β-Si3N4(10-10) with 4.5 NH2 and 4.5 NH per nm², band of the bend of NH bonded to two Si (mixed with the antisymmetric Si-N stretch of NH bonded to two Si; 5 modes per cell) at the reacting site after the step N-H* + HfCl4 → N-HfCl3* + HCl, 1.3 nm² cell by PBEsol (remark: not checked against measurements; the product may have lower forms) -> infrared intensity (per cell, field normal to the surface) 7.7 km/mol